Computed values

Within DFT-PBE, Al1 Mo4 Se8 [No. 216] (remark: doubtful: the average over energy may be far from the value at the Fermi level itself, and can even change the other way) is found to have a density of states within about 0.4 eV of the Fermi energy of 0.387 states/eV per atom.
Within DFT-PBEsol, C3 Si2 W1 [No. 156] (remark: doubtful: the average over energy may be far from the value at the Fermi level itself, and can even change the other way) is found to have a density of states within about 0.4 eV of the Fermi energy of 0.302 states/eV per atom.
Within DFT-PBEsol, Cr1 N3 Nb1 Ti1 [No. 156] (remark: doubtful) is found to have a density of states within about 0.4 eV of the Fermi energy of 0.811 states/eV per atom.
Al13 Os4 [No. 12] (+3.6% shear strain between [001] and [010]) was studied in DFT-PBEsol, where its density of states within about 0.4 eV of the Fermi energy equals 0.251 states/eV per atom, its E_strained − E_unstrained equals 5.757 meV/atom and its shearing stress equals 3.363 GPa.
Cu5 In3 O4 [No. 8] (at 4.5 GPa) was studied in DFT-PBE (remark: doubtful), where its density of states within about 0.4 eV of the Fermi energy equals 0.185 states/eV per atom.
lautite (CuAsS) (+1% biaxial strain in the (010) plane) was studied in DFT-PBE, where its density of states within about 0.4 eV of the Fermi energy equals 0.098 states/eV per atom, its E_strained − E_unstrained equals 1.403 meV/atom and its average of the two in-plane principal stresses (tension taken as positive) equals 1.208 GPa.
Within DFT-PBEsol, Co8 Mo1 Ti3 [No. 160] is found to have a density of states within about 0.4 eV of the Fermi energy of 1.514 states/eV per atom.
Within DFT (LDA), Mo1 S1 Se3 Ti1 [No. 156] is found to have a density of states within about 0.4 eV of the Fermi energy of 0.295 states/eV per atom.
Within DFT-PBE, Ba3 Fe2 O5 Se1 [No. 123] (on the lattice of Ba3Fe2O5Te) is found to have a density of states within about 0.4 eV of the Fermi energy of 0.386 states/eV per atom, a spin polarisation in the vicinity of the Fermi level of -38.70 % and a largest local magnetic moment (spin contribution) of 3.193 μB.
Within DFT-r2SCAN, Ag3 Al8 Cu1 [No. 21] (remark: doubtful) is found to have a density of states within about 0.4 eV of the Fermi energy of 0.292 states/eV per atom.
Within DFT-PBEsol, In6 La1 [No. 125] (+3% uniaxial strain along [100]) is found to have a density of states within about 0.4 eV of the Fermi energy of 0.295 states/eV per atom and a uniaxial stress (tension positive) of 2.061 GPa.
C1 N1 Nb1 Ti1 [No. 8] was studied in LAK, where its density of states within about 0.4 eV of the Fermi energy equals 0.330 states/eV per atom.
NbMo3S8 [P-6m2] (-1.5% biaxial strain in the (0001) plane) was studied in DFT (LDA), where its density of states within about 0.4 eV of the Fermi energy equals 0.189 states/eV per atom.
Mo1 Se8 Ta1 Ti2 [No. 25] (-2.4% biaxial strain in the (010) plane) was studied in r²SCAN+rVV10, where its density of states within about 0.4 eV of the Fermi energy equals 0.431 states/eV per atom.
Within DFT-PBE, Ni3 Pt1 Si4 [No. 36] is found to have a density of states within about 0.4 eV of the Fermi energy of 0.299 states/eV per atom.
N6 Nb5 Zr1 [No. 65] (at 9 GPa) was studied in DFT-r2SCAN, where its density of states within about 0.4 eV of the Fermi energy equals 0.417 states/eV per atom.
Within DFT-r2SCAN, IrCo [R-3m] (+2.4% uniaxial strain along [0001]) is found to have a density of states within about 0.4 eV of the Fermi energy of 1.101 states/eV per atom and a largest local magnetic moment (spin contribution) of 1.926 μB.
Al8 Cu3 Ir1 [No. 21] was studied in DFT-r2SCAN, where its density of states within about 0.4 eV of the Fermi energy equals 0.345 states/eV per atom.
WNb2ReS8 [Pmm2] (-3% biaxial strain in the (001) plane, other dimensions held) was studied in GFN1-xTB (tight binding) (remark: doubtful: it relaxed to a cell whose proportions differ from the given one's by over 8%), where its density of states within about 0.4 eV of the Fermi energy equals 0.424 states/eV per atom, its E_strained − E_unstrained equals 14.88 meV/atom and its average of the two in-plane principal stresses (tension taken as positive) equals -5.703 GPa.
Within DFT (LDA), Mo2 N3 W1 [No. 12] (+1.8% shear strain between [100] and [010]) is found to have a density of states within about 0.4 eV of the Fermi energy of 0.467 states/eV per atom.
Within DFT (LDA), Ag9InSnSb [P4mm] is found to have a density of states within about 0.4 eV of the Fermi energy of 0.317 states/eV per atom.
MoSnO4 [Cmmm] was studied in DFT (LDA), where its density of states within about 0.4 eV of the Fermi energy equals 0.538 states/eV per atom and its largest local magnetic moment (spin contribution) equals 0.945 μB.
Au1 Co1 P2 Ti2 [No. 31] (on the lattice of Mn2CoAuP2) was studied in PW91, where its density of states within about 0.4 eV of the Fermi energy equals 0.786 states/eV per atom.
Within DFT-PBEsol, Co1 Sb2 [No. 205] is found to have a density of states within about 0.4 eV of the Fermi energy of 0.852 states/eV per atom and an energy relative to the Pnnm phase of 145.3 meV/atom.
Within MS2, C1 N3 Ti8 [No. 21] (+2.4% biaxial strain in the (001) plane) is found to have a density of states within about 0.4 eV of the Fermi energy of 0.503 states/eV per atom.
Ir3 O8 W1 [No. 65] was studied in DFT-PBEsol, where its density of states within about 0.4 eV of the Fermi energy equals 0.439 states/eV per atom.
Co8 Nb2 Ta1 Ti1 [No. 160] (-3% biaxial strain in the (0001) plane) was studied in DFT-PBEsol, where its density of states within about 0.4 eV of the Fermi energy equals 1.389 states/eV per atom, its E_strained − E_unstrained equals 37.89 meV/atom and its average of the two in-plane principal stresses (tension taken as positive) equals -17.19 GPa.
SnGeSi [Pmm2] (+0.75% uniaxial strain along [001]) was studied in DFT-PBE, where its density of states within about 0.4 eV of the Fermi energy equals 0.093 states/eV per atom.
WMo3SeTe7 [Pm] (+2.4% biaxial strain in the (001) plane) was studied in vdW-DF2, where its density of states within about 0.4 eV of the Fermi energy equals 0.404 states/eV per atom.
Within DFT-PBE, C4 N2 Ta3 Ti3 [No. 99] (+2.4% shear strain between [110] and [001]) is found to have a density of states within about 0.4 eV of the Fermi energy of 0.359 states/eV per atom, an E_strained − E_unstrained of 3.255 meV/atom and a shearing stress of 4.054 GPa.
Within PBE+D2, Mo3VS4Se4 [P3m1] (+1% biaxial strain in the (0001) plane) is found to have a density of states within about 0.4 eV of the Fermi energy of 0.146 states/eV per atom, a spin polarisation in the vicinity of the Fermi level of -19.84 % and a largest local magnetic moment (spin contribution) of 0.679 μB.
Li7 Sn2 [No. 65] (+1% uniaxial strain along [010]) was studied in DFT-r2SCAN, where its density of states within about 0.4 eV of the Fermi energy equals 0.143 states/eV per atom.